Computed values

| crystal | space group | functional | formation energy [eV per atom] |
|---|---|---|---|
| Ba$_{6}$Ni$_{3}$O$_{10}$ | Immm, orthorhombic | r2SCAN meta-GGA | -2.24 |
| NaCe$_{2}$Cl$_{6}$ | P4$_{2}$/m, tetragonal | r2SCAN+U | -2.39 |
| Hf$_{2}$Ti$_{2}$Mn$_{6}$BeSi | P$\bar{3}$m1, trigonal | r2SCAN meta-GGA | -0.25 |
| Ni2Pd3Cu2Ag | P-4m2 | r2SCAN meta-GGA | 0.03 |